formula; symmetry; functional; E_VBM − E_VBM(opposite spin) [eV]; fully spin-polarised energy range at the bottom of the conduction band [eV]
MgMnCl4; R-3m; r²SCAN+U+rVV10; 1.03; 0.92